DFT results

La2Ni3Zn (Fmmm) was studied in r²SCAN, where its absorption of a small sphere in water (400 to 700 nm) equals 14 μm²/μm³ and its absorption of a small sphere in water (700 to 1350 nm) equals 4.7 μm²/μm³.